Simulation summary

r²SCAN+U predicts that NaLi$_2$Mn(CO$_3$)(PO$_4$) (P$\bar{1}$) has an electron mass (at 32° from a) of 0.59 m_e, an electron mass (at 16° from [11−1]) of 0.65 m_e and an electron mass (at 22° from the normal to the ac plane) of 0.74 m_e.